Computed values

PBEsol, with HSE06's band energies run on Mg3HgS4 (P-43m) finished: ambipolar carrier mobility = 18 cm²/Vs